DFT (r2SCAN) gives a Zn atom (bonded to 5 O; 2.61 Å from the defect) at interstitial H (charge -1; as a hydroxyl; nearest metals Ga at 2.2 Å, In at 2.5 Å, Zn at 2.6 Å, Ga at 2.7 Å and Ga at 2.8 Å) in a-InGaZnO4 cooled at a rate of 3 × 10¹² K/s (remark: such values missed their lab check; a learned potential made the glass; it may ionize in a larger cell; metals trap two of the electrons, and in HSE06 such forms are almost never as stable as charge +1; includes a lasting rearrangement of the glass) an electric quadrupole interaction constant C_Q(⁶⁷Zn) of -25.7 MHz and a η (EFG) of 0.27.